Simulation summary

a hexagonal RhTe(10-10) contact on cubic GaAs(110) was studied in r2SCAN+rVV10 with HSE06 band edges (remark: this method failed a lab check: a barrier's change between two metals on one substrate), where its electron Schottky barrier equals 0.70 eV and its hole Schottky barrier equals 0.61 eV. 4H-SiC with an amorphous ZrₓTi₁₋ₓO₂ (x = 0.7) overlayer was studied in r2SCAN with hybrid band edges (remark: a learned potential made the glass; this method failed a lab check: barrier for electrons), where its CBO (Zr₀.₇Ti₀.₃O₂ − 4H-SiC) equals -0.041 eV. a hexagonal PtSb(10-10) contact on trigonal MgI₂(0001) was studied in r2SCAN+rVV10 with HSE06 band edges (remark: this method failed a lab check: a barrier's change between two metals on one substrate), where its electron Schottky barrier equals 1.87 eV and its hole Schottky barrier equals 2.27 eV. Within r2SCAN with HSE06 band edges, Ti₂N/GaN(0001) (remark: this method failed its lab check) is found to have an electron Schottky barrier of 1.17 eV and a hole Schottky barrier of 1.98 eV. Within HSE06, Ge in place of Si at the interface of CoSi2(001) on Si(001), sevenfold (1.69×10¹⁴ per cm²) (remark: an idealized interface; the same calculation in r2SCAN failed its lab check) is found to have a ΦBn of 0.68 eV and a barrier height for hole injection from the contact of 0.47 eV. Within r2SCAN+rVV10 with HSE06 band edges, a hexagonal Ti₂AlC(0001) contact on orthorhombic GeAsSe(001) (remark: this method failed a lab check: a barrier's change between two metals on one substrate) is found to have an electron Schottky barrier of 1.22 eV and a hole Schottky barrier of 1.06 eV. W(110) on LiYF4(112) (scheelite structure) was studied in r2SCAN+rVV10 with HSE06 band edges, where its electron Schottky barrier equals 3.83 eV. Within r2SCAN with HSE06 band edges, ScB2 on AlP(110) (remark: this method failed its lab check) is found to have an electron Schottky barrier of 0.66 eV and a hole Schottky barrier of 1.60 eV.